When rhombohedral Cs7Sn7SbSe12(10-11) (space group R3) is calculated with r2SCAN+rVV10, the surface formation energy is 0.19 J/m².

We ran r2SCAN on trigonal La6Gd2O11(01-12) (space group P-3m1) and found that its surface formation energy is 0.95 J/m².

We ran r2SCAN on triclinic Rb2Pt3TiI6Cl6(112) (space group P-1) (remark: perhaps lowered by a distortion) and found that its surface formation energy is 0.15 J/m².

We ran r2SCAN on the (110) surface of Sc3CoC4 (space group Immm) and found that its surface formation energy is 1.88 J/m².

We ran r2SCAN+rVV10 on cubic Rb2HfTeO6(210) (space group Fm-3m) and found that its surface formation energy is 1.35 J/m².

We ran r2SCAN on trigonal KBa2RuNb2O9(10-10) (space group P-3m1) and found that its surface formation energy is 1.22 J/m².

We ran r2SCAN on tetragonal Cu4Co5Se8(001) (space group P4/mmm) and found that its surface formation energy is 0.47 J/m².

We ran r2SCAN on the (103) surface of Cu3NbS4 (space group I-4) (remark: may be polar) and found that its surface formation energy is 0.42 J/m².

We ran r2SCAN on orthorhombic calcium orthosilicate(001) (space group Pbam) (remark: perhaps lowered by a distortion) and found that its surface formation energy is 0.33 J/m².

When rhombohedral Mn4Rh3Pt(01-15) (space group R-3m) is calculated with r2SCAN, the surface formation energy is 2.14 J/m².

When trigonal Nb4V3Mn11(10-10) (space group P-3m1) is calculated with PBEsol, the surface formation energy is 3.23 J/m².

We ran PBEsol on orthorhombic UTi(014) (space group Pmma) and found that its surface formation energy is 2.24 J/m².

When the (10-13) surface of SrHgSn (space group P63mc) is calculated with r2SCAN, the surface formation energy is 0.67 J/m².

We ran PBEsol on rhombohedral Cr6CN3(11-26) (space group R3) (no spin) and found that its surface formation energy is 2.52 J/m².

We ran r2SCAN on tetragonal MgFe2Ir4Al(112) (space group P4/mmm) and found that its surface formation energy is 2.42 J/m².

We ran r2SCAN on half-Heusler FeTiTe(100) (no spin) and found that its surface formation energy is 1.94 J/m².

We ran r2SCAN+U on trigonal SrNiIrO6(10-10) (space group P312) (remark: may be polar) and found that its surface formation energy is 0.92 J/m².

When the (001) surface of C28H30O2N8Se8S4 (space group P-1) is calculated with r2SCAN+rVV10, the surface formation energy is 0.20 J/m².

When orthorhombic RuTaO5(021) (space group Pbam) is calculated with r2SCAN, the surface formation energy is 0.74 J/m².

We ran r2SCAN on rhombohedral W2Re10C7(01-15) (space group R-3m) and found that its surface formation energy is 3.75 J/m².

We ran r2SCAN on tetragonal SrCuN(101) (space group P42/mmc) and found that its surface formation energy is 1.01 J/m².

We ran r2SCAN on cubic ordered Na0.125Li0.875I(100) (space group Fm-3m) and found that its surface formation energy is 0.12 J/m².

We ran r2SCAN on rhombohedral MnNi3Al4(11-20) (space group R-3m) and found that its surface formation energy is 1.70 J/m².

We ran r2SCAN on orthorhombic LaCoB4(001) (space group Pbam) and found that its surface formation energy is 1.62 J/m².

We ran r2SCAN+rVV10 on tetragonal Fr4Sr3CaBi4(001) (space group P4/nmm) and found that its surface formation energy is 0.19 J/m².

We ran r2SCAN on the (011) surface of Li3PO4 (space group Pnma) and found that its surface formation energy is 0.75 J/m².

We ran r2SCAN on the (100) surface of Fe11Co2Pd3 (space group Pm-3m) and found that its surface formation energy is 2.25 J/m².

We ran r2SCAN on cubic NiPd6Sb(331) (space group Fm-3m) and found that its surface formation energy is 1.48 J/m².

We ran r2SCAN on the (111) surface of Cu2MnAl Heusler alloy (space group Fm-3m) and found that its surface formation energy is 1.83 J/m².

When the (10-11) surface of MnAs2O6 (space group P-31m) is calculated with r2SCAN, the surface formation energy is 0.95 J/m².

We ran r2SCAN on rhombohedral Hf3Ta3Bi2(0001) (space group R32) and found that its surface formation energy is 1.43 J/m².

We ran PBEsol on orthorhombic Li2FeN2(110) (space group Ibam) and found that its surface formation energy is 0.82 J/m².